| Formula | Space group | Case | Theory | Result |
|---|---|---|---|---|
| Rh3Ir | Pm-3m | -1.5% uniaxial strain along [001] | GAM | density of electronic states g(E) within roughly 0.2 eV on either side of the Fermi level 1.462 states/eV per atom; ⟨v_F⟩ 4.446 10⁵ m/s; E(ε) − E(0) 3.325 meV atom⁻¹; σ (uniaxial, tension positive) -4.462 GPa |
| PtCoSi | F-43m | - | SCAN | density of electronic states g(E) within roughly 0.2 eV on either side of the Fermi level 0.391 states/eV per atom; ⟨v_F⟩ 7.381 10⁵ m/s |